Calculated properties

## NbWS2Se2 [Cm, no. 8], Cl(S) (site 3 of 4), 1 in 8
r²SCAN+D3(BJ) results
length of lattice vector a: 25.83 angstrom
b-axis lattice constant: 3.309 angstrom
c-axis length: 5.743 angstrom
⟨d⟩ from the doped site to its 3 NNs: 2.512 angstrom
lattice volume change on a per-atom basis: -0.409 %

## alpha′-Ga2S3 [Cc, no. 9], Be(Ga) (site 2 of 2), 1 in 12
DFT (r2SCAN) results
length of lattice vector a: 11.21 angstrom
b-axis lattice constant: 6.386 angstrom
c-axis length: 6.954 angstrom
⟨d⟩ from the doped site to its 4 NNs: 2.138 angstrom
lattice volume change on a per-atom basis: -2.374 %